formula, space group, case, method, remark, surface energy [J/m²]
Ca2SeTe(11-20), R-3m, film thickness 8.7 Å, DFT-LDA, -, 0.9
CrSi2-type NbGe2(0001), -, film thickness 4.5 Å, CHGNet 0.3.0 (machine-learned potential), -, 0.7
D019 Ti3Sn, P63/mmc, "(0001) surface, 9.4 Å film", PW91, doubtful: it includes the strain energy of another functional's geometry, 1.5
GaIn3Te4(100), I-42m, film thickness 8.2 Å, PET-OMat-S (machine-learned potential), -, 0.1
CaHfO2F2, R3m, "(11-20) surface, 7.4 Å film", SevenNet-0 (machine-learned potential), -, 0.6
AgNaCl2(110), P4/mmm, film thickness 11.0 Å, DFT (r2SCAN), doubtful: it includes the strain energy of another functional's geometry, 0.2
TiHfGe2Si2(110), F222, film thickness 8.6 Å, DFT (PBE), doubtful: it includes the strain energy of another functional's geometry, 1.8
LaSbO4(010), Pbcn, film thickness 12.9 Å, DFT (PBEsol), -, 1.0
ZrHfCN(110), P4/mmm, film thickness 9.2 Å, SevenNet-0 (machine-learned potential), -, 1.4
ZnCd2S2Se(100), I-4m2, film thickness 8.1 Å, PBE+D3, doubtful: it includes the strain energy of another functional's geometry, 0.5
Zn5S2Se2Te(100), Imm2, film thickness 8.0 Å, DFT (PBEsol), -, 0.4
Al3Ga2P2As3(100), Imm2, film thickness 7.9 Å, TPSS, doubtful: it includes the strain energy of another functional's geometry, 0.7
wurtzite ZnO(10-10), P6_3mc, film thickness 5.6 Å, PBE+D4, doubtful: it includes the strain energy of another functional's geometry, 1.1
MgZn2-type Re2Y(10-10), -, film thickness 9.4 Å, DFT (PBE), -, 2.0
ZnCd2SSe2(100), I-4m2, film thickness 6.3 Å, DFT (r2SCAN), -, 0.4
NbNaO3(11-20), R3c, film thickness 5.4 Å, DFT-LDA, -, 1.0
Cd3MgS2Te2(11-20), R3m, film thickness 4.3 Å, DFT (PBEsol), -, 0.3
InScS3(010), Cm, film thickness 7.6 Å, DFT (r2SCAN), doubtful: it includes the strain energy of another functional's geometry, 0.5
Bi3Sb, Cm, "(010) surface, 9.1 Å film", DFT (PBEsol), doubtful: it includes the strain energy of another functional's geometry, 0.4
L10 NiPt, P4/mmm, "(110) surface, 5.7 Å film", DFT (PBEsol), -, 2.5
CuPt-ordered In2PAs(11-20), -, film thickness 4.2 Å, PET-MAD-S 1.6 (machine-learned potential), -, 0.5
alpha-PbO2-type GeO2, Pbcn, "(100) surface, 4.3 Å film", MACE-MPA-0 (machine-learned potential), -, 1.2
Ga2AsSb(11-20), P3m1, film thickness 4.2 Å, DFT (PBE), -, 0.3
Cd4MgSTe4(010), Cm, film thickness 6.9 Å, DFT (r2SCAN), -, 0.3